Simulation summary

compound  space group  system  theory  remark  result
hydroxylated MgO(111), with 13.1 bridging OH per nm²  -  etch step *Mg + *OH + HCl(g) → *Mg-Cl + H2O(g) (HCl turning OH into H2O), periodic slab with a lateral area of 0.91 nm²  r2SCAN+rVV10  -  change in the cell's outward dipole (after the step, with any gaseous product gone, from the surface before the step) -0.47 e Å
bare (0001)-oriented Ru  -  band of the umbrella of CH3 bonded to O (one mode per cell) at the reacting site before the step OMe* + H* → MeOH (earlier: MeOH dissociates at a bond to H), lateral cell size 1.0 nm²  rev-vdW-DF2  not checked against measurements  infrared intensity (per cell, field normal to the surface) 0.5 km/mol
bare, flat fcc Ir(310) surface  -  minimal surface repeat unit  r2SCAN + Boltzmann transport  this method missed its lab check  diffuseness 1 - p of electron scattering (share of drift momentum lost, 0 if specular) 0.807; added resistivity times thickness per surface of a thick film (averaged over current directions) 6.00 μΩ cm nm; added resistivity times thickness per surface of a thick film (current along [001]) 5.99 μΩ cm nm; added resistivity times thickness per surface of a thick film (current along [1-30]) 6.02 μΩ cm nm; diffuseness 1 - p of electron scattering (share of drift momentum lost, 0 if specular) (before relaxation) 0.783; added resistivity times thickness per surface of a thick film (if it were fully diffuse) 7.44 μΩ cm nm
the reaction CHCHCHCHCHCHO* → CHCHCHCHCHCO* + H* on Rh(111)  -  -  r2SCAN+rVV10//rev-vdW-DF2  not checked against measurements; the slab's lower magnetic state isn't used  reaction energy (each species adsorbed separately) -0.37 eV
glassy InGaZnO4  -  Zn atom (bonded to 4 O; 2.43 Å from the defect) at interstitial H (charge -1; as a hydroxyl; nearest metals Zn at 2.4 Å, Ga at 2.6 Å, In at 2.6 Å, In at 2.9 Å and Zn at 3.2 Å)  r2SCAN meta-GGA  not checked against measurements; a learned potential made the glass; it may ionize in a larger cell; metals trap two of the electrons, and in HSE06 such forms are almost never as stable as charge +1; includes a lasting rearrangement of the glass; without the cell's charged background, about 0.2 eV higher per unit of positive charge; with the core hole its sign may differ  initial-state Zn 1s binding-energy shift (relative to its element's mean in the defect-free film) 0.32 eV; initial-state Zn 1s binding-energy shift (relative to the same atom without the defect) 0.38 eV
loss of one H from BH2OC(CF3)(CHC(CF3)(O))* to form BHOC(CF3)(CHC(CF3)(O))* and H* on copper (111)  -  -  RPBE//rev-vdW-DF2  -  energy of the transition state relative to the gas-phase reactant 2.20 eV
rutile SnO2  P42/mnm  vacancy of O next to interstitial H, in its lowest form at each charge  HSE06 hybrid DFT  the pair may not be bound; not checked against measurements  change in formation energy at a hydrostatic volume change of -1.5% (charge +3, Fermi level at the valence band top) 69 meV; change in formation energy at a hydrostatic volume change of +1.5% (charge +3, Fermi level at the valence band top) -85 meV; change in formation energy at -2% biaxial strain in the (001) plane (charge +3, Fermi level at the valence band top) -60 meV; change in formation energy at +2% biaxial strain in the (001) plane (charge +3, Fermi level at the valence band top) -83 meV; change in formation energy at -1% strain under uniaxial stress along [100] in the most favourable orientation (charge +3, Fermi level at the valence band top) -34 meV; change in formation energy at +1% strain under uniaxial stress along [100] in the most favourable orientation (charge +3, Fermi level at the valence band top) -35 meV
gallium(III) nitride  P6_3mc  hexagonal wurtzite, one-dimensional strain perpendicular to (0001), lateral cell dimensions kept constant  r2SCAN meta-GGA  -  lowest phonon frequency (over a small supercell's wavevectors without the translations, negative if imaginary, at 12% tensile strain) 3.00 THz